Within r²SCAN+rVV10//rev-vdW-DF2, the reaction C2H2* + O* → CHC* + OH* on the Rh(100) surface (remark: not checked against measurements) is found to have a reaction energy (each species adsorbed separately) of 0.02 eV.
the reaction HfCpNCl2* → HfCpCl2* + N* on Hf/N-terminated HfN(100) was studied in optB88-vdW//rev-vdW-DF2 (remark: this method puts whole depositions too far uphill), where its reaction energy (each species adsorbed separately) equals 1.84 eV.
The reaction Si-O + HF → Si-F + H-O of one molecule with one Si-O bond in vitreous La2Si2O7 (at one 1.66 Å bond picked as typical, with the attacked Si bonded to 4 O, and the leaving O to 2 Si at an angle of 118° to the bond) was studied in r²SCAN on r²SCAN+rVV10 geometries (remark: the same calculation in r2SCAN+rVV10 missed its lab check on reaction energies; a learned potential made the glass; other bonds change too; the search is unsure in glasses with a metal; the attacked bond doesn't fully break), where its reaction energy (from the free gas and the empty glass, negative if favourable) equals 0.69 eV.
the loss of one H atom from adsorbed (CH3)2NNH2 to the Co(0001) surface, leaving CH3N(CH2)NH2* and H* was studied in optB88-vdW//rev-vdW-DF2 (remark: not checked against measurements), where its reaction energy (each species adsorbed separately) equals -0.04 eV.
Within optB88-vdW//rev-vdW-DF2, CH3CHCH2* → CH2CHCH2* + H* on the Al-terminated NiAl(100) surface (remark: not checked against measurements) is found to have a reaction energy (each species adsorbed separately) of -0.38 eV.
The reaction O-InMe2* + O3 → O-InMe(OOOMe)* (oxidant's insertion; following O-H* + InMe3 → O-InMe2* + CH4; the grafted In is bonded to one O and one OH of the surface) on bixbyite In2O3(111) ALD starting surface with 3.4 bridging hydroxyls (OH) per nm² (1.78 nm² cell) was studied in HSE06-D3(BJ)//r²SCAN+rVV10 (remark: not checked against measurements), where its reaction energy (from the separated reactants to the product) equals -3.02 eV.
Within rev-vdW-DF2//r²SCAN+rVV10, the reaction O-SiH(NMe2)2* + OH → O-SiH(NMe2)(OH)* + NMe2 (ligand's substitution by a radical; following O-H* + SiH(NMe2)3 → O-SiH(NMe2)2* + HNMe2; the grafted Si is bonded to one O of the surface) on (101) face of α-cristobalite (SiO2) bearing 4.9 single silanols (≡Si–OH) per square nanometre (1.63 nm² cell) (remark: not checked against measurements) is found to have a reaction energy (from the separated reactants to the separated products) of -1.50 eV, a reaction energy (from the separated reactants to the separated products, at the best site found) of -1.58 eV, a reaction energy (from the separated reactants to the adsorbed products, before desorption) of -2.22 eV and a desorption energy of the gaseous product of 0.72 eV.
Within HSE06-D3(BJ)//r²SCAN+rVV10, the ligand transfer F* + SiHCl(CH3)2 → H* + SiFCl(CH3)2, which hands H to a top Mg atom (originally bonded to 5 F) on MgF2(110) (1.58 nm² cell) (remark: not checked against measurements; the ligand ends on another atom) is found to have a reaction energy (from the separated reactants to the separated products) of 0.93 eV and a desorption energy of the gaseous product of 0.37 eV.
Within RPBE//r²SCAN+rVV10, the etch step (*Ge)2GeBr2 + HCl(g) → (*Ge)GeBr2Cl + *GeH (HCl breaking the Ge-Ge back bond; once the site has reacted with 1 Br2) on Ge(111) covered by 1 ML Br (one per top Ge atom) (1.25 nm² cell) (remark: not checked against measurements; an adsorbed atom starts beneath the surface; includes the strain of a crowded layer; other bonds change too; the path was followed in a higher electronic state) is found to have a reaction energy (from the separated reactants to the product) of -2.24 eV.
the reaction Zr(cyclo[CCHCHCHCH])Cl3* → ZrCl3* + cyclo[CCHCHCHCH]* on Al-terminated D023-ZrAl3(110) was studied in r²SCAN+rVV10//rev-vdW-DF2 (remark: this method puts whole depositions too far uphill), where its reaction energy (each species adsorbed separately) equals 1.18 eV.
Within optB88-vdW//rev-vdW-DF2, scission of surface-bound CH3NC(CH3)NCH into surface-bound CH3CNCH and CH3N on the Co/Si termination of CoSi2(110) (remark: not checked against measurements) is found to have a reaction energy (each species adsorbed separately) of -0.20 eV.
SiBrI3* → SiBrI2* + I* on the Si-terminated Mo5Si3(110) surface was studied in rev-vdW-DF2 (remark: not checked against measurements), where its reaction energy (each species adsorbed separately) equals -0.56 eV.
Within RPBE//r²SCAN+rVV10, the reaction BH3(g) → BH2* + H* (dissociative adsorption) at two neighbouring top atoms (bare C and bare C) on otherwise H-terminated diamond (111) surface (0.88 nm² cell) (remark: not checked against measurements; a structure isn't fully relaxed; its electronic state is in doubt) is found to have a reaction energy (from the separated reactants to the product) of -3.17 eV.
Within RPBE//rev-vdW-DF2, CC(O)CO* → CCO* + CO* on Ir(100) (remark: not checked against measurements) is found to have a reaction energy (each species adsorbed separately) of -1.63 eV.
The reaction Ge-Se + NH3 → Ge-NH2 + H-Se of one molecule with one Ge-Se bond in vitreous GeSe2 (at one 2.4 Å bond picked for a low transition state, with the attacked Ge bonded to 4 Se, and the leaving Se to 2 Ge at an angle of 79° to the bond) was studied in r²SCAN+rVV10 (remark: this method missed its lab check on reaction energies; a learned potential made the glass), where its reaction energy (from the free gas and the empty glass, negative if favourable) equals 0.19 eV.
the reaction Al(CH3CH(CH2)CH3)I2* → AlI2* + CH3CH(CH2)CH3* on Al/Cu-terminated η2-CuAl(001) (axes b < c < a) was studied in rev-vdW-DF2 (remark: this method puts whole depositions too far uphill), where its reaction energy (each species adsorbed separately) equals 0.16 eV.